- ζ-Nb<sub>2</sub>O<sub>5</sub>, In replacing Nb (InNb): DFT-HSE06 In dopant offset from the lattice site at q = 0 0.11 angstrom